Calculated properties

Compound; Symmetry; Case; Theory; Remark; Result; measured
Cs2BeSi; Cmcm; -; r2SCAN meta-GGA; -; average electron effective mass 0.55 m₀; -
CaGe4O9; C2; -0.5% biaxial strain in the (010) plane; MACE-MPA-0 (machine-learned potential); -; "total energy per atom referenced to zero strain 0.415 meV per atom; average in-plane stress (tensile positive) -1.058 GPa"; -
VIr4Co3; I4/mmm; -; PET-OMat-S (machine-learned potential); -; cell volume per atom 12.9 Å³ per atom; -
C9H5F3MoO3; P1; at a pressure of 8 GPa; HSE06+D3(BJ); doubtful; harmonic average of the effective mass of holes over crystal directions 4.405 m₀; -
ordered Hf0.75Zr0.25O2; Cc; -; r2SCAN meta-GGA; -; cell volume per atom 9.9 Å³ per atom; -
Mn2CoAl; F-43m; +0.75% (110) biaxial strain; PBEsol+DMFT; -; "largest persistent d-electron local moment in the paramagnet 3.198 Bohr magnetons; largest equal-time local magnetic moment of any d shell 3.444 Bohr magnetons"; -
B7N4P3; I-4m2; uniaxial [100] strain of +2%; TASK; -; calculated minimum direct band gap 1.008 eV; -
Cu2SiP2; I-42d; -; r2SCAN meta-GGA; -; formation energy per atom -0.14 eV/atom; -
ordered La2Os2Al0.5Ga0.5; C2; -; PET-OMat-S (machine-learned potential); -; cell volume per atom 22.9 Å³ per atom; -
Ta2Co6B; Fm-3m; ferromagnetic order; HSE06 hybrid DFT; doubtful: it includes the strain energy of another functional's geometry; formation energy per atom 0.01 eV/atom; -
Co2FeAl4; I4mm; -; r2SCAN+rVV10; -; "average DOS within approximately ±0.2 eV of the Fermi level 0.394 states/eV per atom; spin polarization near EF -12.75 %; maximum spin magnetic moment on a single atom 2.695 Bohr magnetons"; -
Cd6SnSSe6; R3m; cell parameters taken from Pb6SnSSe6; DFT (PBEsol); doubtful: a control may not isolate what it is meant to, or may not be quite as described; average DOS within approximately ±0.4 eV of the Fermi level 0.072 states/eV per atom; -
IrNiZn6; Pmm2; -; optPBE-vdW; -; cell volume per atom 14.0 Å³ per atom; -
C26H12S8; P-1; at a pressure of 1 GPa; rVV10; doubtful; harmonic average of the effective mass of holes over crystal directions 0.926 m₀; -
Pb5Sn2Se7; Immm; Immm ordering, 29% unlike pairs; HSE06 hybrid DFT; -; calculated minimum direct band gap 0.400 eV; -
ordered MgGa0.5Al1.5O4; R3m; -; DFT (PBEsol); -; "Hill shear modulus 99.68 GPa; VRH-averaged elastic modulus E 254.1 GPa; elastic stiffness constant C11 353.3 GPa; elastic stiffness constant C12 120.0 GPa; elastic stiffness constant C13 95.65 GPa"; -
ZrTaFe2Ir2Ga2; P-4m2; -; rMS-RPBEl; -; "average DOS within approximately ±0.2 eV of the Fermi level 0.211 states/eV per atom; spin polarization near EF 90.58 %; maximum spin magnetic moment on a single atom 0.696 Bohr magnetons"; -
Ga4BP4Sb; R3m; -; MACE-MPA-0 (machine-learned potential); -; lowest zone-centre optic mode frequency (negative when imaginary) 39.72 1/cm; -
CaFeNiSi2; I-4m2; -; DFT (PBEsol); doubtful: the average over energy may be far from the value at the Fermi level itself, and can even change the other way; average DOS within approximately ±0.2 eV of the Fermi level 0.485 states/eV per atom; -
MgO10; P4/mmm; -; DFT-LDA; -; cell volume per atom 9.9 Å³ per atom; -
CuInTe2; I-42d; -2.25% uniaxial strain along [001], other dimensions held; r2SCAN meta-GGA; -; calculated electronic band gap 0.49 eV; unstrained CuInTe2 (chalcopyrite, I-42d): band gap 0.95 eV (298 K)
zirconium nitride; P63/mmc; -; PET-OMat-S (machine-learned potential); -; formation energy per atom -1.68 eV/atom; ZrN (Fm-3m): formation enthalpy -87 kcal/mol, or -1.89 eV/atom (298 K)
CSe2; P42/mnm; at 1.5 GPa; B1WC; -; calculated electronic band gap 2.73 eV; -
C6H5NO3; P21/m; at a pressure of 2 GPa; rVV10; -; calculated electronic band gap 2.30 eV; -